crystal, space group, method, calculated least direct gap [eV]
sodium uranium tantalum nitride (Na3U3TaN8), No. 166, DFT-HSE06, 2.24
magnesium manganese silicate, No. 62, DFT-HSE06, 4.61